Computed values

We ran B3LYP-D4/C-PCM with no outer waters on [Ga(C3H4N2)3(H2O)3]3+ in water (octahedral, singlet, ligand bound by 3 ring N, protonated at ring N ×3; ligand, in any protonation state: imidazole) and found that its gallium–ring nitrogen bond length is 2.006 angstrom and its Ga–O(H2O) bond length is 2.080 angstrom.